| Formula | Symmetry | Case | Theory | Remark | Result |
|---|---|---|---|---|---|
| metal-insulator-metal stack (amorphous Al2O3, TiN(001) electrodes, O excess of 5.2 atoms/nm²) | - | O atom (bonded to 1 Al at 1.81 Å and 2 Ti at 1.88 to 1.97 Å; 3.0 Å from the defect's centre; 1.8 Å into the amorphous Al2O3 from the electrode's outer plane) at interstitial O (2.1 Å into the amorphous Al2O3 from the electrode's outer plane) in a stack | PBEsol ΔSCF on r2SCAN geometries | atoms' shifts narrowly missed their lab check; one small model of the interface; the stack has a lower, rebuilt form; includes a wider rearrangement of the stack; atoms move off their sites | ΔE_B(O 1s) relative to the same atom in the defect-free system 0.67 eV; initial-state component of the O 1s CLS vs. the same atom in the defect-free cell 0.64 eV; O 1s chemical shift due to final-state effects, relative to the same atom in the defect-free system 0.03 eV |
| a-InGaZnO4 model prepared by cooling at 3 K/ps | - | O atom (neighbours Ga at 1.74 Å (which has 3 O), Zn at 1.95 Å (4 O), Zn at 2.00 Å (4 O); 3.03 Å from the defect) at an O vacancy (charge +2; the missing O was bonded to 1 In, 1 Ga and 1 Zn; nearest metals Zn at 2.2 Å, Ga at 2.5 Å, In at 2.7 Å, Ga at 3.2 Å and In at 3.4 Å) | r2SCAN ΔSCF | not checked against measurements; a learned potential made the glass; without the cell's charged background, about 0.2 eV higher per unit of positive charge | core-electron binding energy shift ΔCEBE of O 1s from the O mean in the defect-free film 0.48 eV |
| pristine Rh(111) | - | O atom (in C4H10AlO; bonded to C and Al, and to Rh of the surface) of reacted AlMe2(OiPr) (split into C4H10AlO (on Rh) and CH3 (on Rh)), at a coverage of 1.01/nm² | PBEsol ΔSCF on r2SCAN+rVV10 geometries | not checked against measurements; other products may be lower | core-level O 1s binding-energy shift (relative to O bonded to C and Al in gaseous AlMe2(OiPr), after adding the adsorbate-free surface's work function) -0.57 eV |
| MgO | Fm-3m | boron-for-magnesium substitution (BMg), charge +1, atom: O with 5 Mg at 2.00 to 2.06 Å, 2.9 Å from the defect | HSE06 ΔSCF on r2SCAN geometries | such values missed their lab check | O 1s core-level binding energy shift from the defect-free crystal -0.39 eV |